First-principles data

Task: estimate the r²SCAN result for Heusler Ni<sub>2</sub>FeAl.
Answer: largest atomic moment 3.09 μB, magnetisation 0.94 T, size of the spin polarisation at Fermi level 63 % and lead of parallel spins over the best other order 16 meV per magnetic atom